Calculated properties

Task: estimate the LDA result for Al₆P₃AsSb₂ [Pm].
Answer: calculated widest gap near the Fermi level 0.714 eV and calculated gap between filled and empty levels 0.714 eV

Task: estimate the r2SCAN result for a neutral vacant oxygen site (Va(O)) (next to 1 Mo) in MoO₃ [Pnna] (32-site supercell, μ_O at the O-rich limit) (remark: doubtful: it includes the strain energy of another functional's geometry).
Answer: formation energy 3.71 eV

Task: estimate the PBEsol result for a (110) film of Mn2FeGe (about 8 Å thick) (remark: doubtful).
Answer: lattice constant a 3.983 Å, lattice constant b 5.633 Å, mean distance to the nearest neighbour 2.382 Å and height between the outermost atoms 6.309 Å

Task: estimate the r2SCAN result for arsenic at the phosphorus position (As(P)) in KZnP [P6₃/mmc] (on 1 of 8 sublattice sites).
Answer: lattice constant a 4.079 Å, lattice constant c 10.16 Å, mean distance from the doped site to its 3 nearest neighbours 2.414 Å and change in volume per atom 1.062 %

Task: estimate the r2SCAN result for BaCaMgAu₂ [I4̄m2].
Answer: lattice constant a 4.630 Å and lattice constant c 13.09 Å

Q: What does MVS give for Bi4S3O3 [Cc]?
A: The hole mass (harmonic mean over directions) is 1.024 m_e.

Q: What does PBEsol give for a (101̄0)-oriented Y₃PBi₂ surface [P3̄m1] (14.6 Å thick film)?
A: The mean distance to the nearest neighbour is 2.886 Å, the distance between the film's outermost nuclei is 13.90 Å and the shortest distance between two atoms is 2.611 Å.

Task: estimate the HISS result for a (100) surface slab of ordered Hf₀.₅Ti₀.₅C (~10 Å slab cut parallel to {110} of the cubic parent structure, with Cr occupying the outermost Ti sites).
Answer: work function 3.75 eV

Q: What does HSE06 give for a (001)-oriented Ti₂VC₂ surface [C2/m] (5.5 Å thick film)?
A: The work function is 2.75 eV.

Q: What does HSE06 give for Re substituting for Mo in HfMoSb [I4/mmm] (25% Re)?
A: The density of states within about 0.4 eV of the Fermi level is 0.360 states/eV per atom.

Q: What does HSE06 give for a (110)-oriented Fr₂NaFeCl₆ surface [Fm3̄m] (7.3 Å thick film) (remark: doubtful: the result may have an error that comes from the set-up or the analysis)?
A: The largest spin moment on one atom is 4.147 μB.

Task: estimate the r2SCAN result for Ba2Mg2BiAsH2 [P21/m] (remark: doubtful).
Answer: hole mass (harmonic mean over directions) 0.490 m_e

Task: estimate the PET-OMat-S (machine-learned potential) result for Y substituting for Sr (site 1 of 2) in Sr2Bi2O7 [Imma] (1 in 8).
Answer: substitution energy -2.76 eV

Task: estimate the r2SCAN+SOC result for Ti₇MoC₄ [R3m].
Answer: density of states within about 0.4 eV of the Fermi level 0.619 states/eV per atom

Task: estimate the HSE06 result for TiIrSi [P-6m2].
Answer: bulk modulus 234 GPa

Task: estimate the PBEsol+DMFT result for VSiTe [P4/nmm].
Answer: largest lasting moment of a d shell in the paramagnet 0.337 μB, largest instantaneous moment of a d shell 1.895 μB and mass enhancement of the quasiparticles 1.316

Q: What does r2SCAN give for Fe₁₁Ge₅ [Pm3̄m]?
A: The lattice constant a is 5.796 Å.

Q: What does MACE-MPA-0+D3(BJ) (machine-learned potential) give for CsRbCaH4 [Cmcm]?
A: The formation energy is -0.46 eV/atom.

Task: estimate the r2SCAN result for a (100)-oriented Ca₂Cu₃O₅ surface [Cmmm] (7.7 Å thick film).
Answer: surface energy 1.20 J/m2

Task: estimate the r2SCAN+SOC result for a (001)-oriented La₂Sb surface [Pnma] (21.0 Å thick film).
Answer: work function 2.68 eV

Task: estimate the r2SCAN result for cadmium at the silver position (Cd(Ag)) (site 1 of 3) in Sc₆IrAg₅ [Immm] (on 1 of 10 sublattice sites).
Answer: density of states within about 0.4 eV of the Fermi level 0.727 states/eV per atom

Q: What does PET-OMat-S (machine-learned potential) give for YInBi₂ [P4/mmm] (remark: without LO-TO splitting)?
A: The highest zone-center phonon frequency is 140 cm-1.

Task: estimate the r2SCAN result for a neutral gold-on-antimony antisite defect (Au(Sb)) (site 3 of 3) in La₂Rh₃AuSb₄ [P4̄m2] (30-site supercell).
Answer: density of states within about 0.4 eV of the Fermi level 0.491 states/eV per atom

Task: estimate the LDA result for Y4CN [Imma] (remark: doubtful: it includes the strain energy of another functional's geometry).
Answer: formation energy -0.91 eV/atom